Calculations on VCrW (#107) with HSE06 yield a density of states within about 0.2 eV of the Fermi level of 0.365 states/eV per atom, a mean Fermi velocity of 6.884 10⁵ m/s, a shear modulus (Hill average) of 120.3 GPa, a Young's modulus (Hill average) of 315.0 GPa, an elastic constant C11 of 504.5 GPa and an elastic constant C12 of 160.2 GPa.
With HSE06, we obtain for Ni2CuSn (#139) (under biaxial strain of -2% in the (001) plane) (remark: doubtful: it relaxed to a cell whose proportions differ from the given one's by over 8%) a density of states within about 0.2 eV of the Fermi level of 0.443 states/eV per atom, a mean Fermi velocity of 7.033 10⁵ m/s, an energy relative to the unstrained cell of 2.775 meV/atom and a mean in-plane stress, positive in tension of 0.115 GPa.
With r2SCAN, we obtain for Ti3Nb3Si4 (#38) a density of states within about 0.2 eV of the Fermi level of 0.352 states/eV per atom.
Calculations on SrCaAu2Ga2 (#164) with HSE12s+SOC yield a density of states within about 0.2 eV of the Fermi level of 0.471 states/eV per atom.
With rMS-RPBEl, we obtain for La6LuScO2 (#225) (under biaxial strain of -1% in the (001) plane) a density of states within about 0.2 eV of the Fermi level of 0.840 states/eV per atom, an energy relative to the unstrained cell of 1.945 meV/atom and a mean in-plane stress, positive in tension of -1.018 GPa.
Calculations on Au2Ni3AgIn2 (#21) with PBEsol yield a density of states within about 0.2 eV of the Fermi level of 0.563 states/eV per atom.
Calculations on TiTaGaC (P-3m1) (-1.5% biaxial strain in the (0001) plane) with LDA yield a density of states within about 0.2 eV of the Fermi level of 0.277 states/eV per atom.
With r2SCAN+SOC, we obtain for CuRh2Al (#225) a density of states within about 0.2 eV of the Fermi level of 0.895 states/eV per atom.